crystal; system; method; remark; BE(Hf 4f7/2) relative to E_vac of the surface prior to adsorption (single-line experimental calibration) [eV]
hydroxylated (1̄11) surface of monoclinic HfO₂ with 2.3 terminal and 2.3 bridging OH groups per nm²; "Hf atom (in C6H17HfN3; bonded to 3 N and C, and to 2 O of the surface) of the adsorbed product of the step O-Hf(NMe2)3* + O → O-Hf(NMe2)2(NMeCH2)* + OH (earlier: Hf(NMe2)4 binds at O-H and loses NMe2 as HNMe2), coverage 0.76 per nm²"; r2SCAN ΔSCF on r2SCAN+rVV10 geometries; "its lab check passed, but had no case like this; its calibration, in a metal, may not carry over; the product may have lower forms; less sure for a transition metal in a compound"; 20.59